Computed values

Calculations on Ga dissolved in Mo3Al (space group No. 223) (chemical-potential range limited by precipitation of the pure elements or by vacancies forming spontaneously, without other compounds as competing phases) with optB86b-vdW on r²SCAN geometries (remark: the same calculation in r2SCAN missed its lab check; this route is in doubt) yield an equilibrium activation energy Q for diffusion via Mo vacancies in the Mo-rich limit, measured from its lowest-energy site of 7.32 eV and an Al-rich equilibrium activation enthalpy of diffusion via V_Mo, with its most stable site as the zero of energy of 5.80 eV.